First-principles data

| Crystal | Case | Method | Remark | Integrated IR absorption intensity per cell, polarised along the surface normal [km/mol] |
|---|---|---|---|---|
| bare monoclinic HfO2(-111) | band of the torsion of CH3 bonded to N (the 3rd highest in wavenumber of 3 such; one mode per cell) at the reacting site after the step SiMe2(NMe2)2 → SiMe2(NMe2)* + NMe2*, 1.3 nm² cell | r2SCAN+rVV10 | not checked against measurements; the product may have lower forms; less sure, as it couples to atoms that were held | 1.2 |
| α-cristobalite SiO2(101) with 4.9 single silanols per nm² | band of the Si-O stretch of O bonded to Si and Zr (one mode per cell) at the reacting site before the step Zr-O-H* + HfCl4 → Zr-O-HfCl3* + HCl (earlier: ZrCl4 binds at O-H and loses Cl as HCl, then H2O replaces the grafted group's Cl with OH, releasing HCl (three times)), 1.6 nm² cell | rev-vdW-DF2 | not checked against measurements | 490 |
| H/Si(110) (H-capped everywhere but the reacting site) | band of the bend of SiH bonded to two Cl and Ge (the lower in wavenumber of 2 such; one mode per cell) at the reacting site after the step SiHCl3(g) → SiHCl2* + Cl* (at two bonded surface atoms (bare Ge and bare Ge)), 1.3 nm² supercell | r2SCAN+rVV10 | not checked against measurements; the product may have lower forms | 62 |
| OH-terminated α-Al2O3(0001) with 15.3 bridging OH nm⁻² | band of the Al-O stretch of OH bonded to two Al (mixed with the bend of OH bonded to two Al; 3 modes per cell) at the reacting site after the step O-H* + O-MoF5* → (O)2MoF4* + HF (earlier: MoF6 binds at O-H and loses F as HF), 1.4 nm² supercell | DFT-PBEsol | not checked against measurements; the product may have lower forms; less sure, as it couples to atoms that were held | 14 |
| bare Mo(110) surface | band of the antisymmetric C-H stretch of CH3 bonded to Si (2 modes per cell) at the reacting site before the step F* + SiMe3* → SiMe3F (earlier: SiMe3F dissociates at its bond to F), 1.1 nm² supercell | r2SCAN+rVV10 | not checked against measurements | 3.7 |
| amorphous InGaZnO4 surface model (OH coverage = 6.9 nm⁻²) | band of the torsion of OH bonded to Mo (mixed with the bend of OH bonded to Mo; one mode per cell) at the reacting site after the step O-MoO2Cl* + H2O → O-MoO2(OH)* + HCl (earlier: MoO2Cl2 binds at O-H and loses Cl as HCl), 1.2 nm² supercell | rev-vdW-DF2 | not checked against measurements; one small patch, and a learned potential made the glass; the product may have lower forms | 25 |
| β-Si3N4(0001) surface terminated with 6.0 NH2 and 6.0 NH per nm² | band of the twist of NH2 bonded to Hf and Si (mixed with the rock of NH2 bonded to Hf and Si; the lower in wavenumber of 2 such; 2 modes per cell) at the reacting site after the step N-HfCl3* + N2H4 → N-HfCl2(NHNH2)* + HCl (earlier: HfCl4 binds at N-H and loses Cl as HCl), 1.5 nm² supercell | rev-vdW-DF2 | not checked against measurements; the product may have lower forms | 7.5 |
| bare Ir(111) | band of the antisymmetric deformation of CH3 bonded to Si (6 modes per cell) at the reacting site before the step SiMe3* → SiMe2* + Me* (earlier: SiMe3(NMe2) dissociates at its bond to NMe2), 1.0 nm² cell | DFT-PBEsol | not checked against measurements | 1.1 |
| (2×2)-O/Ru(0001), 0.25 ML in hcp hollow sites | band of the antisymmetric deformation of CH3 bonded to N (mixed with the antisymmetric deformation of CH3 bonded to Si; the 2nd highest in wavenumber of 3 such; 2 modes per cell) at the reacting site after the step SiMe3(NMe2) → SiMe3* + NMe2*, 1.0 nm² supercell | DFT-PBEsol | not checked against measurements; the product may have lower forms | 2.1 |
| Ge(001)-(2×1):H surface (termination intact outside the sites involved) | band of the twist of BH2 bonded to two Ge (mixed with the wag of H bonded to B and Ge; one mode per cell) at the reacting site after the step B2H6(g) → BH3* + BH3(g) (at the two atoms of one dimer (bare Ge and bare Ge)), 2.6 nm² supercell | r2SCAN+rVV10 | not checked against measurements; the product may have lower forms | 0.0 |